First-principles data

crystal; space group; theory; ΔHf [eV per atom]
In₂Al₃Sb₅; Imm2, no. 44; PET-MAD-S 1.6 (machine-learned potential); -0.25